| compound | space group | case | method | remark | lattice thermal conductivity reduction at 300 K [%] | increase in thermal resistivity at 300 K [m K/kW] |
|---|---|---|---|---|---|---|
| zinc-blende GeSi | - | point defect W_Si, ordered model, q = -1, S = 1/2, without phonon-carrier scattering, n_def = 1×10²⁰ cm⁻³ | r2SCAN + T-matrix and Boltzmann transport | this method missed its lab check on dopants that give free carriers; leaves out scattering by the defect's spin or reorientation; the real, disordered material conducts heat much less well; the force constants are rough; sensitive to a small gap between the defect's levels | 74 | 22 |
| 3C-carborundum | F-43m, #216 | point defect Re_C, charge state +1, 2 unpaired electrons, off-center Re, free-carrier scattering neglected, defect concentration 1 × 10²⁰ cm⁻³ | PBEsol (partly with r2SCAN force constants) + T-matrix and Boltzmann transport | the same calculation in r2SCAN missed its lab check on dopants that give free carriers; the defect's scattering is probably a little low; leaves out scattering by the defect's spin or reorientation; from a small supercell, whose images affect the defect strongly | 75 | 6.1 |